First-principles data

Ba3ScNb2O9 (P-3m1), neutral Nb vacancy, 30-atom cell, from the pure elements | MACE-MPA-0 (machine-learned potential) | E_form 10.2 eV
In5NAs4 (No. 82), neutral As interstitial (As_i), 30-atom simulation cell, with respect to the elemental phases | r²SCAN+D3(BJ)-ATM | E_form 3.0 eV
NdFe4Al8 (No. 139), neutral antisite Fe on the Al sublattice (FeAl) (14-fold site), 26-atom simulation cell, with respect to the elemental phases | HSE06 (remark: doubtful: it includes the strain energy of another functional's geometry) | E_form 0.2 eV
Mg2TaPd9 (No. 123), neutral interstitial N (N_i), 24-atom simulation cell, with respect to the elemental phases | optB88-vdW (remark: doubtful: it includes the strain energy of another functional's geometry) | E_form 1.1 eV
SrTe2 (No. 140), neutral Sr vacancy defect (VSr), supercell size: 48 atoms, chemical potential limit: Te-rich | PBEsol | E_form 0.7 eV
H2MnAsO5 (No. 15), neutral antisite As on the Mn sublattice (AsMn), 36-atom simulation cell, with respect to the elemental phases | r²SCAN+rVV10 (remark: not the ground state) | E_form 4.0 eV
Pd5Al6 (No. 12), neutral antisite Pd on the Al sublattice (PdAl) (13-fold site), supercell size: 33 atoms, chemical potential limit: Al-rich | MACE-MPA-0 (machine-learned potential) | E_form 2.1 eV
SnSi3 (Pm), neutral Si vacancy (site 9 of 9), 24-atom cell, Si-rich | LDA (remark: doubtful: it includes the strain energy of another functional's geometry) | E_form 1.3 eV
Y4Zn3In (No. 166), neutral interstitial He (He_i), 32-atom simulation cell, with respect to the elemental phases | SOGGA (remark: doubtful: it includes the strain energy of another functional's geometry) | E_form 1.8 eV
Cr2Ta2C3 (P-1), neutral Cr interstitial, 35-atom cell, from the pure elements | PBEsol (remark: doubtful: it relaxed to a cell whose proportions differ from the given one's by over 8%) | E_form 4.3 eV
Ca5MnSe6 (C2/m), neutral Se interstitial, 36-atom cell, from the pure elements | SevenNet-0 (machine-learned potential) | E_form 1.3 eV
Fe3Al (No. 225), neutral antisite Al on the Fe sublattice (AlFe) (next to 8 Fe), supercell size: 32 atoms, chemical potential limit: Al-rich | BEEF-vdW (remark: doubtful: it includes the strain energy of another functional's geometry) | E_form -0.4 eV
Au7AgSn2Sb2 (No. 12), neutral Au vacancy defect (VAu) (12-fold site), 24-atom simulation cell, with respect to the elemental phases | BEEF-vdW (remark: doubtful: it includes the strain energy of another functional's geometry) | E_form 0.4 eV
TeBr4 (No. 2), neutral Te interstitial (Te_i), supercell size: 30 atoms, chemical potential limit: Br-rich | PBEsol+D3(BJ) (remark: doubtful: it includes the strain energy of another functional's geometry) | E_form 4.0 eV
Ta4FeP (No. 124), neutral Fe vacancy defect (VFe), 24-atom simulation cell, with respect to the elemental phases | PBEsol | E_form 2.8 eV
AgGaSe2O8 (C2/m), neutral Ag-on-Ga antisite, 48-atom cell, from the pure elements | r²SCAN-L (remark: doubtful: it includes the strain energy of another functional's geometry) | E_form 5.1 eV